When Co$_2$RuNi (Cmmm, #65) is calculated with MACE-MPA-0 (machine-learned potential) (remark: without LO-TO splitting), the ω$_{max}$(Γ) is 223 cm⁻¹.
We ran PBEsol on PbAsO$_3$ (Fm$\bar{3}$m, #225) and found that its E$_{form}$ is -1.08 eV atom⁻¹.